Ir(111) with a quarter monolayer of O adsorbed at fcc hollows in a (2×2) pattern, surface Ir atom (bonded to O and 9 Ir, and to Ga of the adsorbate; 1.2 Å below the adsorbate-free surface's top heavy atom; one of 2 alike) beside reacted GaCl3 (split into Cl2Ga (on Ir) and Cl (on Ir)), surface concentration Γ = 0.98 nm⁻² by r²SCAN on r²SCAN+rVV10 geometries (remark: other products may be lower) -> Bader atomic charge q(Ir) in the electronic ground state 0.07 e, Ir Bader charge (core-hole state, incl. hole charge) -0.08 e